Simulation summary

Formula & Functional & Remark & Result \\
\hline
amorphous 41.8Al$_2$O$_3$–50.7SiO$_2$–7.5Y$_2$O$_3$ (mol%) & r2SCAN+rVV10 & a learned potential made the glass & mean Born charge (Al) 2.75 e; mean Born charge (O) -1.79 e; mean Born charge (Si) 3.20 e; mean Born charge (Y) 3.56 e \\
amorphous Si75Ca25 oxide & r2SCAN+rVV10 & a learned potential made the glass & mean Born charge (Ca) 2.34 e; mean Born charge (O) -1.68 e; mean Born charge (Si) 3.15 e \\